Simulation summary

Formula; Space group; Theory; Remark; Magnetic moment [Bohr magnetons per atom]
As9F; P3; r2SCAN+rVV10; -; 0.00
monoclinic samarium oxide; -; r2SCANh; 4f moments left out; 0.00
LaMnFeCrN4; P1; r²SCAN; -; 0.01
KAgNiF6; F-43m; r2SCAN+U; -; 0.00
MgMoCo; P63/mmc; r²SCAN; -; 0.00
HfTaN3; Pnma; r²SCAN; -; 0.00
Na2V3O7; C2/m; r²SCAN; -; 0.00
YAu3S3; P63/mmc; r2SCAN+rVV10; -; 0.00
Sc3WN5; P21/m; r²SCAN; -; 0.00
GeBN2Cl; P1; r2SCAN+rVV10; -; 0.00
Fe2Rh; P-3m1; r²SCAN; -; 2.36
Ti7B3; P63/mcm; r²SCAN; -; 0.00
magnesium hexafluorosilicate; P-31c; r²SCAN; -; 0.00
Co3WN5; C2221; r²SCAN; -; 0.00
Hg3As4O12Br2; P-1; r2SCAN+rVV10; -; 0.00
Zn3MoO6; P3; r²SCAN; -; 0.00
NiIr2Cu; P4mm; r²SCAN; the magnetic order is undecided; 0.13
CsFeSiO4; P63; r²SCAN; -; 0.00
TiTa2AgZnSn2Ge; P4/nmm; r²SCAN; -; 0.00
KAl3Si; I4mm; r²SCAN; -; 0.00
Sr2Ca2NiMnNb2O12; Cc; r²SCAN; -; 0.00
Ag2Be2SnS5; P-3m1; r2SCAN+rVV10; -; 0.00
FeSc2RuTe6; Pm; r2SCAN+rVV10; -; 0.00
BiMoO4; Pnna; r2SCAN+rVV10; the magnetic order is undecided; 0.15